{"compound": "F-covered HfN(100) at a coverage of 2.5 F atoms/nm², starting from the clean surface", "system": "0.81 nm² cell", "method": "RPBE//r2SCAN+rVV10", "E_vac − EF [eV]": 3.54, "ΔWF vs. unmodified surface [eV]": 1.32}
{"compound": "bare Rh(100) following iodine adsorption, 7.0 × 10¹⁴ cm⁻² I added", "system": "1.15 nm² cell", "method": "rev-vdW-DF2//r2SCAN+rVV10", "remark": "r2SCAN+rVV10 missed its lab check on level shifts; r2SCAN+rVV10's magnetism here may be an artefact", "E_vac − EF [eV]": 3.93, "ΔWF vs. unmodified surface [eV]": -1.45}